zinc-blende GaAs (space group F-43m), S on As's site next to a vacancy of Ga, charge 0, spin 1, about Cs symmetry, nucleus: As with 3 Ga at 2.44 to 2.46 Å, with the most spin, mean of 2 alike
functional: HSE
remark: the ground state is unsure; the isotropic part lacks core polarization; in a test radical the isotropic part was over 25% off the all-electron value
principal ⁷⁵As hyperfine value (smallest in size): 124 MHz
principal ⁷⁵As hyperfine value (middle in size): 128 MHz
principal ⁷⁵As hyperfine value (largest in size): 344 MHz